Relaxed structures from a DFT study of Al substituting for Si at the (101) twin boundary in C54 TiSi2

They can include metastable forms and reference structures, such as a clean host or a free molecule. Learned potentials proposed many of the starting structures, and made any amorphous part.

A bicrystal and its third vector (AlSi111Ti56), relaxed in r2SCAN:
168
Lattice="8.228 4.885 0 -8.228 4.885 0 0 0 28.9808" pbc="T T T"
Si 2.458 2.668 0
Ti -3.069 2.873 0
Si -0.41 2.875 0
Si -6.571 5.11 0
Si 1.657 5.111 0
Si -3.703 5.318 0
Ti -1.044 5.316 0
Si 4.525 5.318 0
Ti 7.184 5.315 0
Si 2.458 7.553 0
Ti -3.068 7.758 0
Si -0.409 7.76 0
Ti 1.039 1.701 1.983
Ti -5.152 4.143 1.983
Si 0.289 4.141 2.041
Ti 3.076 4.143 1.983
Si -4.402 6.583 2.041
Ti 1.039 6.586 1.984
Si 3.826 6.583 2.042
Si 0.289 9.026 2.042
Si -1.757 1.709 2.07
Si -2.355 4.151 2.07
Si 5.872 4.151 2.07
Si -1.757 6.594 2.07
Si -0.307 0.543 4.137
Si -3.806 2.985 4.136
Ti -1.03 2.983 4.135
Si 1.759 2.956 4.102
Si 4.422 2.985 4.136
Si -5.872 5.398 4.102
Ti -3.083 5.425 4.135
Si -0.306 5.428 4.137
Si 2.356 5.398 4.102
Ti 5.145 5.425 4.135
Si 1.759 7.841 4.102
Ti -1.03 7.868 4.135
Si -2.362 1.82 6.212
Si 0.31 1.806 6.206
Si -4.425 4.247 6.205
Ti 1.029 4.246 6.183
Si 3.805 4.246 6.206
Si -1.751 4.263 6.213
Si 6.477 4.263 6.213
Ti -5.142 6.688 6.182
Si -2.363 6.706 6.212
Si 0.311 6.69 6.206
Ti 3.086 6.687 6.184
Ti 1.028 9.131 6.182
Ti -1.027 0.648 8.298
Ti -3.087 3.086 8.298
Si -0.31 3.089 8.281
Si 2.364 3.074 8.271
Ti 5.142 3.089 8.299
Si -6.475 5.515 8.269
Si -3.803 5.529 8.276
Ti -1.028 5.532 8.299
Si 1.748 5.515 8.272
Si 4.424 5.528 8.28
Si -0.31 7.975 8.28
Si 2.363 7.956 8.27
Ti 1.032 1.914 10.343
Ti -5.142 4.348 10.347
Si -4.418 6.787 10.349
Si -1.759 1.932 10.381
Ti 3.085 4.347 10.356
Si -2.355 4.372 10.377
Si 0.304 4.354 10.355
Si 5.873 4.374 10.382
Si -1.763 6.817 10.379
Ti 1.026 6.796 10.352
Si 3.806 6.788 10.352
Si 0.308 9.239 10.35
Si -0.284 0.766 12.441
Si -3.823 3.185 12.449
Si 1.753 3.184 12.416
Si -5.872 5.623 12.408
Si 2.349 5.621 12.419
Si 1.763 8.065 12.42
Ti -1.041 3.191 12.499
Si 4.416 3.171 12.453
Ti -3.087 5.607 12.478
Ti 5.153 5.628 12.507
Si -0.327 5.651 12.472
Ti -1.011 8.104 12.467
Si 0.389 2.023 14.49
Ti 3.015 2.012 14.49
Si -2.451 2.214 14.49
Si 3.69 4.449 14.49
Ti -7.166 4.473 14.49
Si -4.513 4.471 14.49
Ti 1.045 4.461 14.49
Si -1.678 4.653 14.49
Si 6.633 4.699 14.49
Si 0.404 6.915 14.491
Ti 3.07 6.9 14.49
Al -2.467 7.168 14.49
Si -0.284 0.766 16.539
Si -3.822 3.185 16.532
Ti -1.041 3.191 16.482
Si 4.416 3.171 16.528
Ti -3.088 5.607 16.503
Ti 5.153 5.629 16.473
Si -0.328 5.651 16.509
Ti -1.011 8.104 16.514
Si 1.753 3.184 16.565
Si -5.871 5.624 16.573
Si 2.35 5.622 16.562
Si 1.762 8.066 16.561
Si -1.758 1.932 18.599
Ti 1.032 1.915 18.638
Ti -5.142 4.349 18.634
Ti 3.085 4.348 18.625
Si -2.355 4.372 18.603
Si 0.305 4.355 18.625
Si 5.873 4.374 18.598
Si -4.418 6.788 18.631
Si -1.762 6.817 18.602
Ti 1.026 6.797 18.628
Si 3.806 6.789 18.629
Si 0.308 9.24 18.63
Ti -1.027 0.648 20.683
Ti -3.086 3.086 20.683
Si -0.309 3.089 20.7
Si 2.365 3.075 20.71
Ti 5.143 3.089 20.682
Si -6.476 5.516 20.712
Si -3.803 5.529 20.704
Ti -1.028 5.532 20.682
Si 1.748 5.516 20.709
Si 4.424 5.528 20.701
Si -0.31 7.975 20.701
Si 2.363 7.957 20.711
Si -2.363 1.82 22.768
Si 0.31 1.807 22.775
Si -4.425 4.247 22.776
Ti 1.03 4.247 22.798
Si 3.805 4.247 22.775
Si -1.75 4.263 22.768
Si 6.478 4.263 22.768
Ti -5.142 6.688 22.799
Si -2.363 6.705 22.769
Si 0.311 6.691 22.774
Ti 3.086 6.687 22.797
Ti 1.028 9.131 22.798
Si -0.307 0.543 24.844
Si -3.806 2.985 24.845
Ti -1.03 2.983 24.845
Si 4.422 2.985 24.845
Ti -3.083 5.425 24.845
Si -0.307 5.428 24.844
Ti 5.145 5.425 24.846
Ti -1.03 7.868 24.845
Si 1.759 2.956 24.88
Si -5.872 5.399 24.88
Si 2.356 5.399 24.879
Si 1.758 7.842 24.879
Si -1.756 1.709 26.91
Si 0.29 4.141 26.94
Si -2.356 4.151 26.91
Si 5.871 4.151 26.911
Si -4.403 6.583 26.94
Si -1.756 6.594 26.91
Si 3.825 6.583 26.939
Si 0.289 9.026 26.939
Ti 1.039 1.701 26.998
Ti -5.152 4.143 26.997
Ti 3.076 4.143 26.997
Ti 1.039 6.586 26.997

A bicrystal and its third vector (AlSi55Ti28), relaxed in r2SCAN:
84
Lattice="8.228 0 0.0001 0 4.885 0 0.0005 -0.0001 28.9629" pbc="T T T"
Si 1.659 0.218 0.001
Si 4.527 0.429 0.002
Ti 7.185 0.427 0.001
Si 2.46 2.661 0.001
Ti 5.162 2.869 0.002
Si 7.82 2.871 0.001
Ti 1.039 1.697 1.979
Si 3.828 1.694 2.04
Si 0.291 4.137 2.04
Ti 3.08 4.139 1.979
Si 6.472 1.705 2.069
Si 5.875 4.148 2.069
Si 2.357 0.512 4.096
Ti 5.147 0.538 4.131
Si 7.925 0.541 4.133
Si 1.762 2.954 4.097
Si 4.423 2.982 4.132
Ti 7.2 2.981 4.131
Si 0.312 1.805 6.201
Ti 3.089 1.8 6.178
Si 5.868 1.816 6.206
Ti 1.03 4.245 6.177
Si 3.806 4.244 6.199
Si 6.479 4.259 6.207
Si 1.752 0.63 8.264
Si 4.426 0.639 8.272
Ti 7.204 0.645 8.289
Si 2.365 3.073 8.263
Ti 5.142 3.083 8.289
Si 7.92 3.089 8.276
Ti 1.028 1.913 10.34
Si 3.812 1.897 10.346
Ti 3.09 4.342 10.347
Si 0.306 4.357 10.349
Si 6.465 1.925 10.371
Si 5.878 4.363 10.37
Si 2.349 0.732 12.402
Si 1.762 3.18 12.411
Si 4.419 3.161 12.448
Ti 5.139 0.715 12.474
Si 7.907 0.78 12.46
Ti 7.219 3.218 12.456
Si 0.386 2.035 14.483
Ti 3.019 2.007 14.483
Al 5.767 2.272 14.483
Ti 1.063 4.471 14.483
Si 3.707 4.459 14.483
Si 6.607 4.686 14.483
Ti 5.139 0.715 16.492
Si 7.907 0.779 16.506
Si 4.419 3.16 16.517
Ti 7.218 3.217 16.509
Si 2.348 0.732 16.563
Si 1.761 3.179 16.555
Ti 1.028 1.913 18.626
Si 3.812 1.896 18.62
Si 6.465 1.925 18.595
Ti 3.09 4.342 18.619
Si 0.306 4.356 18.616
Si 5.877 4.363 18.596
Si 1.752 0.63 20.702
Si 4.426 0.639 20.694
Ti 7.204 0.645 20.677
Si 2.365 3.073 20.703
Ti 5.142 3.083 20.677
Si 7.92 3.088 20.69
Si 0.312 1.805 22.765
Ti 3.089 1.799 22.788
Si 5.868 1.816 22.76
Ti 1.03 4.245 22.789
Si 3.806 4.244 22.767
Si 6.479 4.259 22.759
Ti 5.147 0.537 24.835
Si 7.925 0.54 24.832
Si 4.423 2.982 24.833
Ti 7.2 2.98 24.835
Si 2.357 0.511 24.87
Si 1.762 2.954 24.869
Si 3.829 1.694 26.926
Si 6.472 1.705 26.897
Si 0.291 4.137 26.925
Si 5.876 4.148 26.897
Ti 1.039 1.697 26.986
Ti 3.081 4.139 26.987
